Computed values

La10MgTi7O30 (P3) by r²SCAN shifted to the HSE06 gap => refractive index perpendicular to the c axis at 589 nm 2.32, nc(589 nm) 2.20
Ta2PtSe4S2 (C2/m) by r²SCAN+rVV10 => volume 21.2 A^3/atom
ordered Ba0.5Ca0.5Zn5 (Pmmm) by DFT (r2SCAN) => C44 19.5 GPa, C55 34.6 GPa, C66 43.5 GPa
SrCa2AuN (P4/mmm) by DFT (r2SCAN) => mean net atomic charge of Sr from Bader analysis 1.33 e, mean net atomic charge of Ca from Bader analysis 1.35 e, mean net atomic charge of Au from Bader analysis -1.98 e, mean net atomic charge of N from Bader analysis -2.05 e
Mg2NbRh4In (P4/mmm) by DFT (r2SCAN) => Im ε_inter at ħω = 0.5 eV 42, Im ε_inter at ħω = 0.75 eV 31, Im ε_inter at ħω = 1 eV 29, Im ε_inter at ħω = 1.25 eV 25, Im ε_inter at ħω = 1.5 eV 22, Im ε_inter at ħω = 2 eV 25
CsMn4Cl9 (I4_1/a) by r²SCAN+U+rVV10 => ΔEf -1.76 eV atom⁻¹
RuIr5B4 (C2/m) by DFT (r2SCAN) => Im ε_inter at ħω = 0.5 eV 50, Im ε_inter at ħω = 0.75 eV 26, Im ε_inter at ħω = 1 eV 17, Im ε_inter at ħω = 1.25 eV 15, Im ε_inter at ħω = 1.5 eV 17, Im ε_inter at ħω = 2 eV 14
Y4Sb3Te (Pmmm) by r²SCAN+rVV10 (remark: metallic, and in good metals electrons carry most of the heat) => electronic part of the thermal conductivity (WF law, r2SCAN, 300 K) 36 W/(m K), B/G 1.60, longitudinal sound velocity vL 4.52 km/s, shear wave velocity 2.64 km/s, mean acoustic wave velocity 2.93 km/s, characteristic Debye temperature Θ 282 K, minimum lattice thermal conductivity 0.57 W/(m K)
Ca3Mg2Al7 (R-3m) by DFT (r2SCAN) => Al 3p orbital occupancy per atom 2.7, occupied Al 3p band centre relative to EF -2.89 eV
Hf2ZrAu6 (C2/m) by DFT (r2SCAN) => absorption cross section per unit volume of a small sphere in water from 400 to 700 nm 14 μm²/μm³, absorption cross section per unit volume of a small sphere in water from 700 to 1350 nm 5.8 μm²/μm³
CaPdPtGa2 (I-4m2) by DFT (r2SCAN) => Pd 4d orbital occupancy per atom 9.3, occupied Pd 4d band centre relative to EF -3.52 eV, Pt 5d orbital occupancy per atom 9.0, occupied Pt 5d band centre relative to EF -3.64 eV, Ga 4s orbital occupancy per atom 1.3, occupied Ga 4s band centre relative to EF -6.91 eV
La2Ni4GaP3 (P-4m2) by DFT (r2SCAN) => absorption cross section per unit volume of a small sphere in water from 400 to 700 nm 17 μm²/μm³, absorption cross section per unit volume of a small sphere in water from 700 to 1350 nm 8.6 μm²/μm³
Na3AmCl6 (R3) by r²SCAN+rVV10 shifted to the HSE06 gap => direct-transition absorption onset at α = 1 × 10⁴ cm⁻¹ 3.12 eV, calculated E_onset − Eg 0.03 eV, direct-transition absorption onset at α = 10 × 10⁴ cm⁻¹ 4.83 eV, optical absorption coefficient for vertical transitions at a wavelength of 589 nm 0.00 per μm, ideal solar conversion efficiency of a 0.5 micron thick PV cell without phonon-assisted absorption 0.7 %
MgInAlO4 (P4_122) by DFT (r2SCAN) => electric field gradient Vzz at Mg -0.95 ×10²¹ V/m², EFG asymmetry parameter η at the Mg site 0.39, magnitude of e²qQ/h at the Mg site 4.56 MHz, highest-frequency Mg NQR line 1.33 MHz, electric field gradient Vzz at In 3.19 ×10²¹ V/m², EFG asymmetry parameter η at the In site 0.78
Rb2SrUTe4 (P2/m) by r²SCAN+rVV10 => calculated band gap 0.36 eV
MgAu2 (Cmcm) by DFT (r2SCAN) => Drude plasma energy ħΩ_p 6.94 eV, r.m.s. Fermi speed 11.3 ×10⁵ m/s, interconnect figure of merit ρλ 12.0 ×10⁻¹⁶ Ω m², lowest plasma frequency ωp 6.53 eV, maximum plasma frequency 7.34 eV, ρλ product along the best axis 11.1 ×10⁻¹⁶ Ω m²